Computed values

- Si(110), with one H on each top Si atom, etch step (*Si)(*SiH)2SiCl + H2O(g) → (*Si)(*SiH)SiCl(OH) + *SiH2 (H2O breaking the Si-Si chain bond), 1.25 nm² cell: transition-state theory on RPBE//r2SCAN+rVV10 (remark: r2SCAN+rVV10 missed its lab check on barriers) log10 of the reaction rate per free site in s⁻¹ from the gas phase at 1 Torr and 25 °C -41.6, log10 of the reaction rate per free site in s⁻¹ from the gas phase at 1 Torr and 250 °C -22.7, log10 of the reaction rate per free site in s⁻¹ from the gas phase at 1 Torr and 600 °C -12.4
- gas-phase reaction Si(nBu)F3 → SiHF3 + C4H8, C4H8: 1-butene: ωB97M(2)//PBE0-D3(BJ) (remark: not checked against measurements) heat of reaction at 298 K (ΔH, negative if exothermic) 135.7 kJ mol⁻¹
- rutile-type TiO2 with 1 Al on the Ti sublattice and 1 F on the O sublattice per 8-formula-unit cell, lowest in energy of the configurations sampled, (110) film fully strained on IrO2, Cm structure, undistorted rutile axes a ≤ b, monodomain at 0 K with strain held fixed: GGA-PBEsol (remark: the same calculation in r2SCAN+rVV10 missed its lab check; the cell is polar, so this may be a frozen ferroelectric's response; r2SCAN+rVV10 missed a lab check of how strain shifts anatase's soft mode; undoped rutile TiO2 comes out much too soft) out-of-plane ΔP at 1 MV/cm (softer polarity) 8.00 μC/cm2, ESD (1 MV/cm, field normal to film, softer sense) 3.92 J/cm³
- RP-phase Sr5Ti4O13, (001) film at +1% biaxial strain, space group Cmc21: r2SCAN+rVV10 (remark: not checked against measurements; its symmetry isn't settled) energy of the strained cell relative to the stress-free cell 50.4 meV per formula unit, average in-plane stress (tensile positive) 2.8 GPa
- tungsten-doped tetragonal Hf0.5Zr0.5O2 (P42/nmc), 6.25% of cation sites occupied by W, with compensating vacancies on 3.12% of cation sites, zero stress, one Zr15Hf14W2O64 special quasirandom structure (SQS): r²SCAN (remark: not checked against measurements; the tetragonal cell is distorted, and is tetragonal only on average) tr(ε∞)/3 4.90
- wurtzite GaN with 8.33% La on the cation sublattice, (0001) film, biaxial strain ε = -3%, one Ga44La4N48 quasirandom cell, no domain walls: LDA (remark: not checked against measurements) 33 component of the piezoelectric stress tensor e 0.60 C m⁻², 31 component of the piezoelectric stress tensor e -0.77 C m⁻², 15 component of the piezoelectric stress tensor e -0.59 C m⁻², substrate-clamped piezoelectric coefficient (e31,f) -0.97 C m⁻²
- clean Ge(100)-p(2×2) surface with asymmetric dimers, N atom (bonded to 2 C and Si, and to Ge of the surface) of intact adsorbed SiMe3(NMe2), adsorption density 0.78 nm⁻²: r2SCAN+rVV10 bond length d(N-C) 1.48 Å, bond length d(N-Si) 1.83 Å, d(N–Ge_surf) 2.19 Å, height z (z = 0 at the top heavy atom of the adsorbate-free surface) 1.4 Å
- otherwise H-passivated 4H-SiC(000-1) surface with bilayer-high steps, reaction N2(g) → N2* (addition to dangling bonds; one N atom bonds to each site) at an atom of a step's edge and a top atom bonded to it (bare Si and bare C), lateral cell area of 2.62 nm²: r2SCAN+rVV10 difference in zero-point energy between the transition state and the adsorbed state 0.04 eV, zero-point vibrational contribution to the energy of the activated complex, relative to the separated reactants 0.06 eV, ΔZPE_ads before reaction 0.02 eV, difference in zero-point energy between the product and the separated reactants (product minus reactants) 0.09 eV
- CdCu2Zr (Fm-3m), r2SCAN-optimized geometry: HSE06 vF (Fermi-surface average) 6.84 ×10⁵ m/s
- low-density a-InGaZnO4 model with ρ = 4.75 g·cm⁻³, O atom (bonded to 1 In, 1 Ga and 2 Zn; 3.78 Å from the defect) at an O vacancy holding one H (charge +1; as H on metal; the missing O was bonded to 2 In, 1 Ga and 1 Zn; nearest metals Zn at 2.1 Å, Ga at 2.2 Å, In at 2.6 Å, In at 2.7 Å and Ga at 3.3 Å): r²SCAN (remark: not checked against measurements; a learned potential made the glass; without the cell's charged background, about 0.2 eV higher per unit of positive charge; with the core hole its sign may differ) initial-state oxygen 1s core-electron binding energy minus its mean value in the film without defects 0.10 eV, initial-state O 1s core-level shift (CLS) from the same atom's binding energy in the pristine structure 0.07 eV
- neutral Ar atom interacting with a neutral Ge atom in vacuum, lowest-lying state found, measured from the free-atom dissociation limit: scalar-relativistic ωB97M-V (remark: not checked against measurements) interaction energy ΔE_int at 1.8 Å 4.349 eV, interaction energy ΔE_int at 2 Å 2.018 eV, interaction energy ΔE_int at 2.2 Å 0.905 eV, interaction energy ΔE_int at 2.4 Å 0.369 eV, interaction energy ΔE_int at 2.6 Å 0.117 eV, interaction energy ΔE_int at 2.8 Å 0.006 eV
- a 3-atom Ag cluster on Cu(100), lowest form found, unreacted with the surface: GGA-PBEsol (remark: the same calculation in r2SCAN+rVV10 missed its lab check) cluster binding energy per atom vs. separated adatoms on the surface (positive = bound) 0.17 eV, energy to remove one atom from the cluster as an isolated adatom 0.28 eV, per-atom energy with the bulk metal as zero 0.15 eV, Eb/n relative to isolated gas-phase atoms (positive = bound) 2.94 eV
- amorphous indium-gallium oxide (1:1 In:Ga), Ga atom (bonded to 4 O at 1.80 to 1.92 Å), melt-quench model no. 1, without defects: r2SCAN with semicore states (remark: such values missed their lab check; a learned potential made the glass) C_Q (e²qQ/h) of ⁷¹Ga -24.3 MHz
- wet chemical oxidation of the Si-Si bond in silicon (cluster model SiF3-SiH3) by aqueous HO2⁻, with 3 extra water molecules treated explicitly, 1 mol L⁻¹ etchant, oxidation via a multistep mechanism: LC-ωPBE-D3(BJ)/SMD//B3LYP-D4 (remark: this method missed its lab check; no saddle was found, so a constrained structure stands in for it) ΔG‡(TS1) vs. separated reactants (Si–O formation, 25 °C) 29.2 kJ mol⁻¹
- clean (0001) surface of ruthenium, reaction Ru(EtCp)2 → C14H17Ru* + H* (by C-H scission; Ru(EtCp)2 = bis(ethylcyclopentadienyl)ruthenium) at a full inhibitor layer of butanethiol (bound by BuSH → C4H9S* + ½ H2; 5.7 per nm²), less one molecule per cell,, slab cell with a surface area of 1.57 nm²: r2SCAN+rVV10 (remark: an unconfirmed saddle) length of the reacting C–H bond in the transition-state structure 1.62 Å, length of the reacting H–Ru bond in the transition-state structure 1.68 Å, length of the reacting C–Ru bond in the transition-state structure 2.33 Å
- OH-terminated amorphous Ta2O5 (4.7 OH nm⁻²), full inhibitor layer of 3-hexyne (bound by hexyne + H* → C6H11*), 1.27 nm² slab cell, inhibitor loading 3.1 molecules/nm²: r2SCAN+rVV10 (remark: one patch of a glass that a learned potential made; the slab has a lower form; this layer may not form) highest occupied level of the slab relative to vacuum -4.74 eV, lowest unoccupied eigenvalue of the slab, aligned to the vacuum level -2.55 eV
- In2O3:Ti (Ia-3, 6.25% of In sites, [Ti] = 1.9×10²¹ cm⁻³), periodically repeated neutral dopants, site with 6 O neighbors and point symmetry 2, r2SCAN lattice constants of the pristine host, no SOC: LAK on r2SCAN geometries (remark: not checked against measurements; another form is close in energy, and other methods may prefer it) EF relative to the CB edge (undoped host, rigid bands, equal number of added electrons) 1.654 eV, DOS at the Fermi level in the rigid-band approximation (undoped host, same electron density) 2.4e+21 per eV per cm³
- OH-terminated amorphous SiO2 (4.1 OH nm⁻²), reaction RuCpEt(CO)2 → Ru(C5H5)Et(CO)* + CO (RuCpEt(CO)2 = dicarbonyl(cyclopentadienyl)(ethyl)ruthenium) at a full inhibitor layer of (dimethylamino)trimethylsilane (bound by SiMe3(NMe2) + H* → SiC3H9* + C2H7N; 2.8 per nm²), less one molecule per cell,, slab cell with a surface area of 1.45 nm²: r2SCAN+rVV10 (remark: one patch of a glass that a learned potential made; the slab has a lower form) Bader charge of the reacting O atom at the transition state -1.45 e, Bader charge of the reacting Ru atom at the transition state 0.83 e, Bader charge of the reacting C atom at the transition state 1.06 e
- breakup of surface-bound SiCl3 into an adsorbed SiCl2 fragment and one chlorine adatom on the scandium/silicon-terminated (010) face of ScSi (c the shortest axis, b the longest): r2SCAN+rVV10//rev-vdW-DF2 (remark: not checked against measurements; the program warned about an electronic state) ΔE of reaction with adsorbates at infinite separation -1.30 eV
- amorphous 4:1:1 indium-gallium-zinc oxide, 12 non-hydroxyl O atoms (those within 4 Å of the defect) at interstitial H (charge -1; as a hydroxyl; nearest metals In at 2.3 Å, Zn at 2.4 Å, In at 2.5 Å, Zn at 2.5 Å and In at 2.7 Å): r²SCAN (remark: not checked against measurements; a learned potential made the glass; it may ionize in a larger cell; metals trap two of the electrons, and in HSE06 such forms are almost never as stable as charge +1; without the cell's charged background, about 0.2 eV higher per unit of positive charge) average initial-state O 1s core-level binding energy shift relative to the same atoms in the defect-free structure -0.08 eV
- amorphous 2:1:1 indium-gallium-zinc oxide, O atom (bonded to 2 In and 2 Ga; 3.49 Å from the defect) at an O vacancy (charge 0; the missing O was bonded to 2 In and 1 Ga; nearest metals In at 1.6 Å, In at 1.8 Å, In at 2.7 Å, Ga at 2.8 Å and Ga at 3.4 Å): LAK on r2SCAN geometries (remark: such values missed their lab check; a learned potential made the glass) ¹⁷O QCC (C_Q) -2.58 MHz
- OH-terminated amorphous HfO2 (6.7 OH nm⁻²), reaction O-H* + Hf(MeCp)2Me(OMe) → O-Hf(MeCp)2Me* + MeOH (Hf(MeCp)2Me(OMe) = methoxo(methyl)bis(methylcyclopentadienyl)hafnium) at a full inhibitor layer of bis(dimethylamino)dimethylsilane (bound by SiMe2(NMe2)2 + H* → SiC4H12N* + C2H7N; 1.7 per nm²), surface cell area 1.19 nm², p = 10 Pa: transition-state theory on rev-vdW-DF2//r2SCAN+rVV10 (remark: not checked against measurements; a product has no bond to the surface, and might desorb; a surface atom is drawn up, over an unknown barrier; from a constrained structure, not a true saddle; one patch of a glass that a learned potential made; with estimated vibrations) decadic logarithm of the reverse reaction rate constant, k in s⁻¹, at 250 °C 4.3
- AlF3 in amorphous form, ligand transfer F* + Si(CH3)4 → CH3* + SiF(CH3)3, which hands CH3 to a top Al atom (originally bonded to 5 F), A = 1.39 nm² per surface cell: HSE06-D3(BJ)//r2SCAN+rVV10 (remark: not checked against measurements; one site of one small amorphous model) pre-reaction adsorption energy, negative for a bound state -0.71 eV, energy of reaction between the separated reactants and the separated products 0.24 eV, final-state energy before desorption, relative to the separated reactants -0.07 eV, product desorption energy 0.31 eV
- TiN(111) covered by a complete O layer continuing the N sublattice, with H on one third of the O atoms, reaction O-H* + Ru(EtCp)2 → O-Ru(EtCp)* + EtCpH (Ru(EtCp)2 = bis(ethylcyclopentadienyl)ruthenium) at a full inhibitor layer of trimethoxy(propyl)silane (bound by Si(nPr)(OMe)3 + H* → SiC5H13O2* + CH4O; 1.8 per nm²), slab cell with a surface area of 1.62 nm²: rev-vdW-DF2//r2SCAN+rVV10 (remark: not checked against measurements; an unconfirmed saddle) apparent barrier (transition state vs. separated reactants) 2.14 eV, Ea from the adsorbed state 2.83 eV, ΔETS = ETS(with inhibitor) − ETS(without inhibitor), best site on each surface 1.09 eV
- clean (110) surface of tungsten, reaction Si(nBu)(OH)3 → C4H11O3Si* + H* (by O-H scission; Si(nBu)(OH)3 = butyltrihydroxysilane), surface cell area 1.13 nm², p = 10 Pa: transition-state theory on r2SCAN+rVV10 (remark: this method missed its lab check on sticking probabilities; the adsorbed molecule has a nearly broken bond; with estimated vibrations) log₁₀ of the net reaction rate per surface site (s⁻¹) at 150 °C, side reactions ignored 4.3, log₁₀ of the net reaction rate per surface site (s⁻¹) at 250 °C, side reactions ignored 4.3, log₁₀ of the net reaction rate per surface site (s⁻¹) at 350 °C, side reactions ignored 4.3, log₁₀ of the net reaction rate per surface site (s⁻¹) at 450 °C, side reactions ignored 4.2
- Al(OH)2⁻ + H dissociation channel of electron attachment to an isolated AlH(OH)2 molecule: ωB97M-V//ωB97X-D3(BJ) (remark: not checked against measurements) 0 K thermochemical limit for the reaction 2.23 eV
- dissociation of adsorbed Al(CH3)2I into adsorbed Al(CH3)I and CH3 on the Al-terminated Al3Ta(110) surface: RPBE//rev-vdW-DF2 (remark: this method puts whole depositions too far uphill) ΔE of reaction with adsorbates at infinite separation 0.07 eV
- SiH4 + HCl → SiH3Cl + H2 (gas-phase protonolysis): PBE0-D3(BJ)//ωB97X-D3(BJ) (remark: the same calculation in ωB97M-V missed its lab check on activation energies) activation enthalpy at 298 K relative to the separated reactants on the singlet surface 138.7 kJ mol⁻¹
- beta-N4Si3, Ge_N center, charge 0, spin 1/2, on the N site with 3 Si at a mean 1.73 Å, about C3h symmetry, nucleus: N with 3 Si at 1.76 Å, 2.84 Å from the atom with the most spin, mean of 2 alike: PBEsol on HSE06 geometries (remark: this charge is never the stable one) isotropic part of the nitrogen-14 hyperfine tensor 20.5 MHz, dipolar hyperfine coupling T of ¹⁴N (A∥ = A_iso + 2T) 4.65 MHz, ¹⁴N quadrupole coupling constant e²qQ/h -2.07 MHz, spin density integrated over the atom's Voronoi cell 0.102 electrons
- amorphous In-Ga-Zn oxide (In:Ga:Zn = 1:1:2), 12 O atoms (those within 4 Å of the defect) at interstitial H (charge -1; as H on metal; nearest metals Ga at 1.7 Å, In at 1.9 Å, Zn at 2.7 Å, In at 3.1 Å and Zn at 3.2 Å): r²SCAN (remark: not checked against measurements; a learned potential made the glass; usually not the lowest form at this charge; without the cell's charged background, about 0.2 eV higher per unit of positive charge) average initial-state O 1s core-level binding energy shift relative to the same atoms in the defect-free structure 0.10 eV
- Si(OH)3-GeH3 + CH3C(O)OOH reaction in water (Si-Ge bond oxidation, cluster model of SiGe), with 3 extra water molecules treated explicitly, 1 mol L⁻¹ etchant, oxidation via a multistep mechanism: ωB97M-V/C-PCM//B3LYP-D4 (remark: this method missed its lab check; the change with temperature is unreliable; ωB97M-V's barriers for Ge and SiGe are far above those from measured etch rates) log10 of the reaction rate per bond in 1/s from the Eyring equation at 80 °C with 1 M etchant -4.0
- AsTa (I41md), free-standing (112) slab, 1.8 nm thick,, [1-10] transport at 300 K, 16 atomic planes, top and bottom surfaces differ, upper one terminated by Ta: PBEsol + non-self-consistent spin-orbit coupling on rescaled r2SCAN geometries (remark: not checked against measurements; functionals differ widely on its moments; run without spin, though it may be magnetic) ballistic conductance divided by width (Gb/W) 3.29 G₀/nm, ballistic Landauer conductance per cross-sectional area G/A 0.143 ×10¹⁵ S/m², ratio of ballistic conductance per cross-sectional area to that of the bulk 3.99, σ/σ_bulk in the constant relaxation time approximation with τ = τ_bulk 1.52